crystal, space group, system, theory, E_f [eV atom⁻¹]
VSiF6, Fm-3m, -, r2SCAN+U, -3.27
SnAu2Cs2, "I-42d, No. 122", -, r2SCAN, -0.42
LaGeO2N, "C2/c, No. 15", non-spin-polarized, PBE, -1.92
Na2Cs4O, "I4/mmm, No. 139", -, PBE, -0.39